Q: What does r2SCAN give for the (310) surface of Ac5Pd2O12 (space group C2/m)?
A: The specific surface energy is 0.94 J m⁻².